We ran DD-r2SCANH on SiHCl3 (Pnma) and found that its E_g^dir − E_g (DD-r2SCANH) is 0.01 eV.